We ran r²SCAN on substitutional Mn on the Al site at the Σ3 (111)[1-10] symmetric tilt grain boundary of CsCl-type NiAl (area per solute atom of 0.57 nm²) (remark: not checked against measurements) and found that its segregation energy from a substitutional site in bulk NiAl (negative if bound) (most stable site) is -0.13 eV.